Simulation summary

At the GGA-PBEsol level, the (11-20) surface plane of Ni2CuAl2 [R3m, No. 160] (d_slab = 5.3 Å) shows a near-Fermi-level density of states (DOS, window half-width ≈ 0.2 eV) of 0.607 states/eV per atom. At the r²SCAN level, substitutional Mg on the Zn site (site 2 of 2) in CaZn [P63/mmc, No. 194] (1/16 substitution) (remark: doubtful: two programs disagree under PBEsol) shows a cell length c of 14.09 Å. According to r²SCAN+rVV10, TiCoSi [P-62m, No. 189] has a near-Fermi-level density of states (DOS, window half-width ≈ 0.4 eV) of 0.618 states/eV per atom. At the r²SCAN+rVV10 level, a neutral H interstitial in NbCo4Au [F-43m, No. 216] (calculated in a cell of 24 atoms) shows a near-Fermi-level density of states (DOS, window half-width ≈ 0.4 eV) of 0.887 states/eV per atom, a DOS spin polarization near E_F of -47.41 %, a total magnetization of the cell of 23.42 μB and a highest spin moment of any atom of 1.836 μB.